{"formula": "pristine Pt(111)", "case": "reaction Hf(NMe2)4 → Hf(NMe2)3* + NMe2* (Hf(NMe2)4 = tetrakis(dimethylamido)hafnium) at a full inhibitor layer of pyridine (bound by pyridine → C5H4N* + ½ H2; 4.2 per nm²), lateral cell area: 1.67 nm²", "xc": "rev-vdW-DF2//r²SCAN+rVV10", "remark": "not checked against measurements; from a constrained structure, not a true saddle", "transition-state energy (relative to the separated reactants) [eV]": 2.88, "activation barrier (from the adsorbed state) [eV]": 3.46, "shift of the transition-state energy by the inhibitor (inhibited less uninhibited surface, each at its best site) [eV]": 5.44}
{"formula": "a-SiO2 with a surface OH coverage of 4.1 per nm²", "case": "reaction O-H* + Ru(acac)2(CO)2 → O-Ru(acac)(CO)2* + Hacac (Ru(acac)2(CO)2 = bis(acetylacetonato)dicarbonylruthenium) at a full inhibitor layer of (dimethylamino)trimethylsilane (bound by SiMe3(NMe2) + H* → SiC3H9* + C2H7N; 2.8 per nm²), less one molecule per cell,, 1.45 nm² surface unit cell, gas-phase pressure of 10 Pa", "xc": "transition-state theory on optB88-vdW//r²SCAN+rVV10", "remark": "not checked against measurements; crowded by its periodic images; from a constrained structure, not a true saddle; one patch of a glass that a learned potential made; the slab has a lower form; the top may be a constrained point on the way into the layer; with estimated vibrations", "Arrhenius activation energy of the reaction from the adsorbed state (250 °C) [eV]": 0.90, "log10 of the rate constant of the reaction from the adsorbed state in s⁻¹ (250 °C)": 2.4}
{"formula": "bare Ru(0001)", "case": "reaction C7H18NSi* + H2 → SiMe3(NEt2) + H* at a full inhibitor layer of (diethylamino)trimethylsilane (bound by SiMe3(NEt2) → SiC7H18N* + ½ H2; 1.9 per nm²), 1.57 nm² cell, gas at 10 Pa", "xc": "transition-state theory on optB88-vdW//r²SCAN+rVV10", "remark": "r2SCAN+rVV10 missed its lab check on layers' densities and losses; other bonds change too", "Arrhenius activation energy of desorption of the gaseous product (250 °C) [eV]": 0.94, "log10 of the rate constant of desorption of the gaseous product in s⁻¹ (250 °C)": 10.3}
{"formula": "a-MoO3 with 4.1 OH/nm² (Mo native oxide model)", "case": "reaction Mo(PhEt)2 → C16H19Mo* + H* (by C-H scission; Mo(PhEt)2 = bis(ethylbenzene)molybdenum), 1.46 nm² surface unit cell, gas-phase pressure of 10 Pa", "xc": "transition-state theory on r²SCAN+rVV10", "remark": "this method missed its lab check on sticking probabilities; a higher saddle may lie on the way; a lower path may exist; one patch of a glass that a learned potential made; the product can fall back, so it assumes a further step that takes 1 s; with estimated vibrations", "log10 of the net rate per site in s⁻¹, ignoring competing reactions (150 °C)": -20.5, "log10 of the net rate per site in s⁻¹, ignoring competing reactions (250 °C)": -16.7, "log10 of the net rate per site in s⁻¹, ignoring competing reactions (350 °C)": -14.1, "log10 of the net rate per site in s⁻¹, ignoring competing reactions (450 °C)": -12.2}